{"formula": "tetragonal Al₄CuRu", "sg": "I4/mmm", "case": "neutral Al monovacancy, 24-atom host supercell, chemical potentials taken from the elemental phases", "xc": "PET-OMat-S (machine-learned potential)", "defect formation enthalpy ΔH_f [eV]": 1.4}
{"formula": "tetragonal Al₂EuGa₂", "sg": "I4/mmm", "case": "neutral Al monovacancy, 25-atom host supercell, chemical potentials taken from the elemental phases", "xc": "PET-OMat-S (machine-learned potential)", "defect formation enthalpy ΔH_f [eV]": 0.7}
{"formula": "tetragonal AgAs₄Cu₃Sr₂", "sg": "P-4m2", "case": "neutral Ag-on-Cu antisite (4-fold site), 30-atom host supercell, chemical potentials taken from the elemental phases", "xc": "HSE06", "remark": "doubtful: it includes the strain energy of another functional's geometry", "defect formation enthalpy ΔH_f [eV]": 0.1}
{"formula": "triclinic Bi₃Sb₃Se₂Te₇", "sg": "P1", "case": "neutral native Se interstitial, 30-atom host supercell, chemical potentials taken from the elemental phases", "xc": "HSE06+D3(BJ)", "remark": "doubtful: it includes the strain energy of another functional's geometry", "defect formation enthalpy ΔH_f [eV]": 0.6}
{"formula": "Mg3Cd3S5Te", "sg": "Cm", "case": "neutral Mg-on-Cd antisite (site 3 of 3), 36-atom cell, from the pure elements", "xc": "PET-OMat-S (machine-learned potential)", "defect formation enthalpy ΔH_f [eV]": -1.5}
{"formula": "triclinic As₆Ga₃In₄P", "sg": "P1", "case": "neutral native As interstitial, 28-atom host supercell, chemical potentials taken from the elemental phases", "xc": "MS0", "remark": "doubtful: it includes the strain energy of another functional's geometry", "defect formation enthalpy ΔH_f [eV]": 2.8}
{"formula": "tetragonal B₂La₂N₂NiRh", "sg": "P-4m2", "case": "neutral N monovacancy, 32-atom host supercell, chemical potentials taken from the elemental phases", "xc": "MACE-MPA-0 (machine-learned potential)", "defect formation enthalpy ΔH_f [eV]": 3.2}
{"formula": "monoclinic HfMo₂N₂Ti", "sg": "Pm", "case": "neutral B at an interstitial site, 24-atom host supercell, chemical potentials taken from the elemental phases", "xc": "SCAN", "remark": "doubtful: it includes the strain energy of another functional's geometry", "defect formation enthalpy ΔH_f [eV]": 0.6}